Calculations on Al-site vanadium in aluminum nitride (charge 0, spin 1, about C3v symmetry, nucleus: Al with 4 N at 1.88 to 1.90 Å, 3.12 Å from the atom with the most spin, mean of 3 alike) with HSE06 hybrid DFT (remark: the isotropic part lacks core polarization) yield a smallest-magnitude principal value of the ²⁷Al hyperfine tensor of 3.31 MHz, a ²⁷Al principal hyperfine constant Aii (middle in magnitude) of 3.68 MHz and a principal ²⁷Al hyperfine coupling of largest magnitude of 5.34 MHz.

Calculations on the etch step (*Ge)(*GeH)2Ge(OH) + H2O(g) → (*GeH)2Ge(OH)2 + *GeH (H2O breaking the Ge-Ge back bond) on H-terminated Ge(110) (one H per surface Ge atom) (1.36 nm² slab model) with r²SCAN+rVV10 yield a change in outward dipole moment per cell from the initial surface to the adsorbed products of 0.07 e Å.

Calculations on a 4-atom iridium cluster supported on hydroxylated α-Al2O3(0001) bearing 15.3 bridging OH per square nanometre (most stable configuration found, no reaction with the surface) with HSE06+D3(BJ)//r²SCAN+rVV10 (remark: the same calculation in r2SCAN+rVV10 missed its lab check; the intact adatom is only metastable) yield an energy per atom to break the cluster up completely into isolated adatoms on the surface of 2.24 eV.

Calculations on an O atom (bonded to 1 In, 1 Ga and 1 Zn at 1.84 to 2.17 Å) in a-InGaZnO (In:Ga:Zn = 2:1:2) (pristine, quenched model 6) with r²SCAN with semicore states (remark: such values missed their lab check; a learned potential made the glass) yield a NQCC C_Q for ¹⁷O of 4.72 MHz.